Computed values

Q: What does HSE06 hybrid DFT give for substitutional K on the Rb site in RbCuC<sub>2</sub> (space group P4<sub>2</sub>/mmc, #131) (1 in every 8 substituted)?
A: The calculated max. energy gap near EF is 3.134 eV and the calculated highest occupied to lowest unoccupied eigenvalue gap is 3.134 eV.

Task: estimate the r2SCAN meta-GGA result for neutral antisite Co on the Mn sublattice (Co_Mn) (next to 4 Co and 4 Ni) in Mn4Co3Ni (space group P4/mmm) (32-atom host supercell).
Answer: mean outward displacement of first-shell atoms from the defect site -0.054 Å and largest host-atom relaxation distance 0.072 Å

Q: What does PBE0-1/3 give for PtSO4 (platinum(II) sulfate) (space group Cmcm)?
A: The atomic volume is 11.3 Å³/atom.

Q: What does PET-OMat-S (machine-learned potential) give for MnNiZn6 (space group P4/mmm)?
A: The atomic volume is 13.3 Å³/atom.

Q: What does DFT (PBEsol) give for the (100) surface plane of K2CdSnS4 (space group I-4) (slab thickness = 14.5 Å)?
A: The surface energy per unit area is 0.22 J/m^2.

Task: estimate the r2SCAN meta-GGA result for Ti8AlC4 (space group I4/m).
Answer: lattice parameter a 10.59 Å and unit cell dimension c 3.114 Å

Q: What does DFT (PBEsol) give for the (10-10) surface plane of Pt3B2 (space group R-3c) (slab thickness = 6.8 Å)?
A: The E_vac − EF is 5.38 eV.

Q: What does PBEsol+SOC give for B1 iron monoxide?
A: The magnetic moment per atom is 2.00 μ_B/atom.

Q: What does DFT (PBEsol) give for ScTiAs2 (space group C2/m)?
A: The atomic volume is 18.4 Å³/atom.

Q: What does HSE06 hybrid DFT give for Ir replacing vanadium (Ir_V) in CsCl-type VRu (1 out of 16)?
A: The energy of substitution is -1.49 eV.

Task: estimate the HISS result for the (10-10) surface plane of RuRh (space group P-3m1) (slab thickness = 9.3 Å).
Answer: D(E) averaged from about 0.2 eV below to about 0.2 eV above EF 0.729 states/eV per atom

Task: estimate the HSE06 hybrid DFT result for neutral antisite Te on the Hf sublattice (Te_Hf) in HfZrCTe (space group P-3m1) (vs. pure elements, 32 atoms/cell) (remark: doubtful: it includes the strain energy of another functional's geometry).
Answer: formation enthalpy 6.07 eV

Task: estimate the r2SCAN meta-GGA result for the (010) surface plane of HfTi2SiO8 (space group Imm2) (slab thickness = 9.7 Å).
Answer: electron affinity 5.68 eV

Task: estimate the HSE06 hybrid DFT result for Si substituting for P in LiMnPO5 (space group P-1) (1 in 4).
Answer: calculated max. energy gap near EF 2.346 eV, calculated highest occupied to lowest unoccupied eigenvalue gap 2.346 eV, total magnetization of the cell 1 μ_B and maximum local spin moment 2.600 μ_B

Q: What does TM give for K2RuCl4Br2 (space group I4/mmm)?
A: The magnetic moment per atom is 0.22 μ_B/atom.

Task: estimate the DFT (PBEsol) result for Cr3CN (space group Cmcm).
Answer: bulk modulus 349 GPa